Crystal & System & Method & Remark & Shortest F_ads–Ir_surf bond distance [Å] \\
\hline
XeF2 adsorbed on bare Ir(111) & coverage 0.98 per nm², reacted: split into Xe (on Ir) and 2 × F (on Ir), 2 Xe-F bonds opened & vdW-DF2 & - & 1.99 \\
HF on the bare IrO2(110) surface & coverage 0.83 per nm², reacted: split into F (on Ir) and H (on O), 1 F-H bond opened & RPBE & the thin slab distorts & 1.96 \\